DFT results

PBEsol on r2SCAN geometries gives Y dissolved interstitially in a-SiCN:H with 21% H (E_F halfway between the valence and conduction band edges) (remark: not checked against measurements; the glass is a bond-switching model; the guest binds to a flaw of the glass in some cells) a stable charge state q of 1 e.
DD-PBE0 on r2SCAN geometries gives amorphous SrTiO3 with one added Mo atom (E_F halfway between the valence and conduction band edges) (remark: not checked against measurements; a learned potential made the glass) a stable charge state q of 4 e.